Simulation summary

1. first intermediate in the aqueous cleavage of the Mo-N bond of MoO2(OH)-NHMoO2OH (a cluster model of the oxidised surface of a nitride of Mo) by H3PO4, 3 further explicit waters, etchant at 1 mol/L, a path on which the metal first binds the new group; at this point: with the bond whole and a new group other than water on the metal: B3LYP-D4/C-PCM internuclear distance of the scissile Mo–N bond to the leaving group 2.204 Å
2. unsupported 6-cation-layer (001) slab cleaved from ferroelectric o-Hf0.5Zr0.5O2 (Pca21), polar axis c, Hf and Zr in alternate planes, 1×2 cell, with 2 × (OH⁻ added on the positive face and H⁺ added on the negative face), doped with 1 Y for Hf and 1 interstitial H per 53 Å² cell, dopants in the outermost cation layer at the polarization's negative face: one-shot HSE06 on r2SCAN+rVV10 orbitals and geometries (remark: not checked against measurements) Y solution energy with bixbyite Y2O3 and H2O as sources and monoclinic HfO2 as sink -1.543 eV per Y
3. a-InGaO (In:Ga = 2:1), In atom (bonded to 5 O; 3.21 Å from the defect) at interstitial H (charge -1; as a hydroxyl; nearest metals Ga at 2.4 Å, In at 2.7 Å, In at 2.8 Å, Ga at 2.8 Å and In at 3.0 Å): HSE06 on r2SCAN geometries (remark: such values missed their lab check, which had only other elements; a learned potential made the glass; it may ionize in a larger cell; metals trap two of the electrons, and in HSE06 such forms are almost never as stable as charge +1; the sign means little, as η is near 1) C_Q (e²qQ/h) of ¹¹⁵In -120 MHz
4. 1L WSe2 covered by amorphous HfO2, W atom (bonded to 5 Se at 2.47 to 2.54 Å; 3.0 Å from the defect's centre; 2.9 Å into the monolayer WSe2 from the other interface) at a Se vacancy with added 2 F (charge -2; 1.2 Å into the monolayer WSe2 from the interface) in a stack: PBEsol ΔSCF on HSE06+D3(BJ) geometries (remark: atoms' shifts narrowly missed their lab check; one small model of the interface) W 4f core-level shift (CLS) referenced to the same atom in the defect-free cell -1.17 eV, W 4f core-level shift in the initial-state approximation, with respect to the same atom in the absence of the defect -1.11 eV, final-state (screening) contribution to the W 4f binding energy shift relative to the same atom in the defect-free structure -0.06 eV
5. reaction Mo((CH3)3CN)2(N(CH3)2)2* → Mo((CH3)3CN)2(CH3NCH2)(N(CH3)2)* + H* on Mo(110) precovered with 24.0 B per nm², slab area 1.75 × 10⁻¹⁴ cm² per cell: harmonic transition-state theory on RPBE//rev-vdW-DF2 (remark: the search may have missed a lower arrangement of the layer; the products may have a lower form, or attract) log10 of the site-normalized backward rate constant in s⁻¹ at unit coverages, 300 °C 9.1
6. amorphous In-Ga-Zn oxide (In:Ga:Zn = 2:1:1), O atom (neighbours Ga at 1.92 Å (which has 5 O), Ga at 1.98 Å (5 O), Zn at 2.04 Å (4 O), In at 2.29 Å (6 O)), defect-free, quenched sample 8, 1 eV broadening, energy scale calibrated to ZnO's measured peak: LAK with a full core hole on r2SCAN geometries (remark: such values missed their lab check; a learned potential made the glass) O K-edge XANES onset energy at σ = 0.25 Mb 532.24 eV, intensity-weighted mean energy of the O K-edge absorption (528–548 eV) 538.88 eV, position of the 1st of 3 absorption peaks at the O K edge 533.9 eV, energy of the 2nd of 3 maxima in the oxygen K-edge X-ray absorption spectrum 539.7 eV, oxygen K-edge NEXAFS peak position (3rd peak out of 3) 542.7 eV
7. InGaZnO4 (#10), Mg substituting for Zn next to Li substituting for Zn, Ga and Zn ordered in rows, charge +1, spin 1, about Cs symmetry, nucleus: Zn with 4 O at 1.96 to 2.04 Å, 2.04 Å from the atom with the most spin, mean of 2 alike: HSE06 hybrid DFT (remark: the isotropic part lacks core polarization) ⁶⁷Zn HFC tensor eigenvalue of least magnitude -6.20 MHz, zinc-67 hyperfine interaction along the principal axis of intermediate coupling strength -6.36 MHz, zinc-67 hyperfine interaction along the principal axis of strongest coupling -7.33 MHz
8. Si2Cl6* → 2 SiCl3* step on the Si-terminated NiSi2(111) surface at a precoverage of 5.2 CO per nm², slab area 1.15 × 10⁻¹⁴ cm² per cell: rev-vdW-DF2 (remark: this method missed its lab check on clean surfaces' barriers; only an estimate, as no saddle converged; the clean surface's value is doubtful; it binds differently on the clean surface) transition-state energy relative to that on the clean surface, both referenced to the gas phase -0.05 eV
9. a-Si3N4 with 4.3 NH2 sites/nm² and 4.3 NH sites/nm², band of the rock of CH3 bonded to N (the 2nd highest in wavenumber of 4 such; one mode per cell) at the reacting site after the step N-H* + Hf(NMe2)4 → N-Hf(NMe2)3* + HNMe2, computational cell 1.2 nm² in area: rev-vdW-DF2 (remark: such values missed their lab check in r2SCAN+rVV10; one small patch, and a learned potential made the glass; the product may have lower forms) harmonic wavenumber 1179 1/cm
10. Si(100)-2×1 with the dangling bond of every dimer atom saturated by one I, etch step F2(g) → F (on a further I) + F (on a further I), with none of the surface's bonds parted, and I-I formed (the first reaction of F2 near the Si-Si dimer bond of (*Si)2(*SiI)SiI), simulation box with 1.18 nm² in-plane area: r2SCAN+rVV10 (remark: includes the strain of a crowded layer) Δμ_⊥ per cell (initial surface → adsorbed products, outward positive) -0.37 e Å
11. a-GaZnO (Ga:Zn = 5:1), Ga atom (bonded to 4 O; 3.04 Å from the defect) at an O vacancy with one H 2.2 Å away (charge -1; as H on metal; the missing O was bonded to 2 Ga and 1 Zn; the metals nearest to the vacant site are Ga at 1.6 Å, Ga at 1.7 Å, Zn at 2.4 Å, Ga at 3.0 Å and Ga at 3.1 Å): LAK on r2SCAN geometries (remark: such values missed their lab check; a learned potential made the glass; metals trap two of the electrons) ⁷¹Ga quadrupole coupling constant (C_Q) 13.7 MHz
12. Si0.5Ge0.5(100), with OH on each dimer's Si and H on its Ge, on alternate sides of the row, band of the torsion of OH bonded to Si (2 modes per cell) at the reacting site after the step O-H* + MoO2Cl2 → O-MoO2Cl* + HCl, 1.2 nm² cell: DFT (PBEsol) (remark: one random arrangement of the alloy; the product may have lower forms) harmonic vibrational frequency (intensity-weighted average) 469 1/cm
13. monolayer SnSSe on monolayer SnSe2, S-Sn-Se from the bottom, in the stacking halfway between AbC AbC and AbC BcA, stacking listed bottom to top, anions in uppercase, layers strained to a common in-plane lattice constant: rev-vdW-DF2 (remark: not checked against measurements) potential step ΔV (upper minus lower vacuum) 230.4 mV
14. 4H-SiC (#186), Ti substituting for Si next to P substituting for C, 4H polytype, charge 0, spin 1/2, on the quasi-cubic site of C and the quasi-cubic site of Si, about Cs symmetry, nucleus: C with 3 Si at 1.83 to 1.84 Å and 1 Ti at 2.04 Å, 2.04 Å from the atom with the most spin, mean of 2 alike: DD-PBE0 on HSE06 geometries (remark: not fully relaxed) isotropic ¹³C hyperfine coupling constant -7.01 MHz, ¹³C anisotropic hyperfine parameter b (A∥ = a + 2b) 2.46 MHz, N↑ − N↓ in the atom's Voronoi cell 0.028 electrons
15. PdSi (Pnma), free-standing 0.56 nm thick (100) film, 8 atomic layers, both faces Si-terminated and cut 0.97 Å above the next Pd layer, 300 K, current along [010]: PBEsol on rescaled r2SCAN geometries (remark: not checked against measurements) ballistic conductance per unit width at E − E_F = -0.2 eV 3.16 G₀/nm, ballistic conductance per unit width at E − E_F = -0.1 eV 3.00 G₀/nm, ballistic conductance per unit width at E − E_F = +0.1 eV 3.53 G₀/nm, ballistic conductance per unit width at E − E_F = +0.2 eV 3.95 G₀/nm
16. rearranged bare monoclinic ZrO2(001) after replacement of 8.4 O/nm² with 2 F each, reaction O(surface) + F2(g) → 2 F(surface) + 1/2 O2(g), periodic surface cell, 1.07 nm² in area: RPBE//r2SCAN+rVV10 (remark: not checked against measurements; a rebuilt layer, which a real surface needn't reach) mean ΔE_rxn from zero up to this coverage -4.49 eV
17. 2H-WS2 (P63/mmc) with V on 3.12% of the W sites (5.7×10²⁰ cm⁻³), bulk layered crystal, periodic array of neutral dopants, at the undoped r2SCAN+rVV10 lattice, no spin-orbit coupling: HSE06 on r2SCAN+rVV10 geometries (remark: not checked against measurements) E_C at 0.25 of K→H minus E_CBM (undoped host) 0.119 eV, change upon doping in the energy offset from the CBM of the conduction valley at fractional position 0.25 on the path from K to H -0.031 eV
18. NbSi2 (#180), Ni(i) migration: r2SCAN meta-GGA Q_Bader(Ni), lowest-energy state -2.09 e, Ni magnetic moment in the lowest-energy configuration 0 Bohr magnetons, relaxation volume in the lowest-energy state 15.4 Å3, shortest Ni–Si interatomic distance in the most stable configuration 2.08 Å, shortest Ni–Nb interatomic distance in the most stable configuration 2.67 Å
19. B1 MgO, Re substituting for Mg, charge +3, spin 1, about D4h symmetry, nucleus: Mg with 6 O at 2.03 to 2.19 Å, 3.06 Å from the atom with the most spin, mean of 8 alike: PBEsol on HSE06 geometries C_Q(²⁵Mg) -2.73 MHz, N↑ − N↓ in the atom's Voronoi cell 0.005 electrons
20. polar o-Hf0.5Zr0.5O2 with 12.5% of the cations replaced by Ti, Hf14Zr14Ti4O64 SQS (one configuration), (111) film strained biaxially by -2%, collective polarization reversal with role reversal of polar and spacer layers: r2SCAN+rVV10 (remark: not checked against measurements) ferroelectric switching energy barrier 45.4 meV per formula unit, E_reversed − E_initial (dopants fixed in place) -0.6 meV per formula unit, half the switched polarization along c 59.5 μC/cm2, spontaneous polarisation normal to the film surface, P_s,⊥ 35.5 μC/cm2
21. diamond-cubic Ge (Fd-3m), Nb on Ge's site, charge +1, Nb relaxed off the site, like an interstitial beside a vacancy, no free-carrier scattering, 1e20 defects/cm³: PBEsol (partly with r2SCAN force constants) + T-matrix and Boltzmann transport (remark: the same calculation in r2SCAN missed its lab check on dopants that give free carriers; rough, as its electronic state depends on the k-points; the host's gap nearly or wholly closes in this functional; rough, as an atom is too loosely held to be harmonic; the force constants are rough; sensitive to a small gap between the defect's levels) lattice contribution to thermal conductivity at 300 K including boundary scattering with L_b = 20 nm 4.23 W/(m K), lattice contribution to thermal conductivity at 300 K including boundary scattering with L_b = 100 nm 6.42 W/(m K), lattice contribution to thermal conductivity at 300 K including boundary scattering with L_b = 1000 nm 9.20 W/(m K)
22. rutile GeO2, clean (110) surface, ordered monolayer of the thiol C10H5F17S (R-SH → RS* + H*, R = 1H,1H,2H,2H-perfluorodecyl, H* on a surface anion), packing density 2.24 molecules/nm², 2 per supercell: rev-vdW-DF2 (remark: sensitive to the slab's thickness) total number of gauche linkages in the tails 0 per cell, average number of molecule–surface bonds 1 per molecule, mean molecule–substrate sulfur–germanium bond distance 2.31 Å
23. one hydrogen atom introduced into the amorphous Ta4N structure, saddle point that sets the percolation threshold energy in one cell, nearby Ta at 1.83, 1.92 and 1.95 Å, not ZPE-corrected: RPBE on rescaled r2SCAN geometries (remark: not checked against measurements; for H in metallic glasses such barriers are mostly above the measured ones; a learned potential made the glass) per-atom permeation barrier relative to gaseous H2 0.27 eV, diffusion barrier 0.66 eV
24. dissociation of adsorbed AlH(CH3)2 into adsorbed Al(CH3)2 and H on Al/Rh-terminated RhAl(110) with 5.9 preadsorbed Cl atoms per nm², slab area 1.01 × 10⁻¹⁴ cm² per cell: harmonic transition-state theory on optB88-vdW//rev-vdW-DF2 (remark: the same calculation in rev-vdW-DF2 missed its lab check on clean surfaces' barriers; a bond is so stretched that an adsorbate may be little more than its pieces; the layer rearranges into a higher form than its reference, and a lower one may exist; it may split as it lands) log10 k_fwd (s⁻¹) at 200 °C 12.7, log10 k_fwd (s⁻¹) at 300 °C 12.8, log10 k_fwd (s⁻¹) at 400 °C 12.8